- Sr substituting for Hf at a (011)-oriented head-to-tail 90° domain wall in ferroelectric orthorhombic HfO₂ (Pca21), twin variants related by b↔c under (a,c,b), charge q = -2, defect site (0, 0, 0) referred to the nonpolar parent cell, one defect for every 74 Å² of wall: r2SCAN+rVV10 shortest Sr bond length at the most stable site at the domain wall 2.25 Å, Bader charge of Sr at its most stable site at the domain wall 1.58 e, shortest Sr bond length in the preferred domain 2.24 Å, QTAIM (Bader) net charge of Sr in its favored domain 1.58 e